Simulation summary

Task: estimate the PET-OMAD-S (machine-learned potential) result for orthorhombic CuRuZr₄ [Cmmm] (-1% equibiaxial strain in (100)).
Answer: minimum optical phonon frequency ω_min at the Γ point (imaginary modes negative) 82.64 cm-1

Task: estimate the PBEsol result for tetragonal In₂Sc₂Zr [I4/mmm].
Answer: minimum optical phonon frequency ω_min at the Γ point (imaginary modes negative) 32.12 cm-1

Q: What does vdW-DF3-opt2 give for tetragonal Al₂LaPt₂ [P4/mmm]?
A: The minimum optical phonon frequency ω_min at the Γ point (imaginary modes negative) is 87.40 cm-1.

Task: estimate the r2SCAN result for Ba2AgCuTe2F2 [P-4m2] (at 4 GPa).
Answer: minimum optical phonon frequency ω_min at the Γ point (imaginary modes negative) 17.11 cm-1, mean clamped-ion dielectric constant 6.089 and polarization-averaged long-wavelength refractive index 2.468

Q: What does PBEsol give for orthorhombic GeTi [Immm]?
A: The minimum optical phonon frequency ω_min at the Γ point (imaginary modes negative) is -68.78 cm-1.

Task: estimate the rVV10 result for trigonal STeTi [P3̄m1].
Answer: minimum optical phonon frequency ω_min at the Γ point (imaginary modes negative) 31.97 cm-1

Task: estimate the LDA result for W3V [P4/mmm].
Answer: minimum optical phonon frequency ω_min at the Γ point (imaginary modes negative) 156.1 cm-1

Q: What does r2SCAN give for orthorhombic ordered SrSe₀.₂₅Te₀.₇₅ [Cmmm] (same cell size and shape as Ba₄SeTe₃)?
A: The minimum optical phonon frequency ω_min at the Γ point (imaginary modes negative) is 48.22 cm-1.